Calculated properties

Be₃Lu₄O₉ in P2₁/c by r2SCAN0 => calculated direct gap E_g^dir 6.65 eV, ρ 7.60 g cm⁻³, formation energy with respect to competing phases 76 meV atom⁻¹